Calculated properties

LaBO$_{3}$ (space group R$\bar{3}$c, no. 167) was studied in DFT-r2SCAN, where its E$_{form}$ equals -3.28 eV/atom.
Within DFT-r2SCAN, Sc$_{5}$Ti$_{2}$B$_{8}$C$_{2}$H$_{2}$ (space group R3m, no. 160) is found to have an E$_{form}$ of -0.88 eV/atom.
ordered WTe$_{0.5}$Se$_{1.5}$ (space group P$\bar{3}$m1, no. 164) was studied in r²SCAN+rVV10, where its magnetization M equals 0.00 μB per atom.
Within DFT-r2SCAN, BaPrAlTiO$_{6}$ (space group P2$_{1}$/m, no. 11) (remark: 4f moments left out) is found to have a magnetization M of 0.00 μB per atom.
A (101) slab of LiBiZnO$_{2}$(SO$_{4}$) (space group Pnma, no. 62) was studied in DFT-PBEsol, where its VBM depth below vacuum equals 6.09 eV.
Within DFT-r2SCAN, LiAlC (space group P42/mmc) (no spin) is found to have an atomic volume of 9.8 Å³/atom.
Within r²SCAN+rVV10, Hg3As4O12I2 (space group C2/c) is found to have an E$_{form}$ of -1.07 eV/atom.
Within DFT-r2SCAN, a dilute Cu impurity in ordered HfTa$_{0.5}$Nb$_{0.5}$C$_{2}$ (space group R$\bar{3}$m, no. 166) is found to have a solution energy of Cu of 3.06 eV, an enthalpy of dissolution per Cu atom at saturation of 3.06 eV, a ΔV$_{rel}$(Cu) of 8.7 Å^3 and a solution enthalpy difference (at saturation minus from the element) of 0.00 eV.
Within DFT-r2SCAN, Y$_{4}$ZrNi$_{25}$ (space group Cmmm, no. 65) is found to have a magnetization M of 0.31 μB per atom.
a (210)-oriented B27 TiSi surface was studied in DFT-r2SCAN, where its work function equals 4.43 eV.
Within r²SCAN+rVV10, a neutral vacant Cd site in Cd$_{2}$Al$_{4}$S$_{7}$ (space group Cmm2, no. 35) is found to have a vacancy-induced change in total magnetic moment of 0.00 μ_B.
Within DFT-HSE06, In3GaO6 (space group R3) is found to have a calculated band gap E$_{g}$ of 3.06 eV.
Within DFT-r2SCAN, Zr6O (space group P-31m) is found to have an E$_{form}$ of -0.86 eV/atom.
Within DFT-r2SCAN, Fe$_{2}$Al$_{3}$ (space group C2/m, no. 12) is found to have an E$_{form}$ of -0.19 eV/atom.
Within a learned potential, on slabs that it relaxed and DFT didn't, LuAlO$_{3}$ perovskite is found to have an average surface energy of the equilibrium crystal shape from slabs relaxed with a machine-learned potential rather than DFT of 1.93 J/m^2, a fractional contribution of the dominant facet family to the Wulff surface area, using MLFF-relaxed rather than DFT-relaxed slabs of 51 %, a flatness of the Wulff construction from slabs optimized with a machine-learned interatomic potential and not with DFT of 1.04, a Wulff shape elongation (MLIP-relaxed slabs, no DFT relaxation) of 1.04 and a sphericity of the equilibrium crystal shape from slabs relaxed with a machine-learning potential rather than DFT of 0.94.
Within DFT-r2SCAN, Ba$_{3}$Lu$_{4}$O$_{9}$ (space group R3, no. 146) is found to have a D$_{calc}$ of 8.07 g/cc and a cohesive energy per atom of 6.55 eV/atom.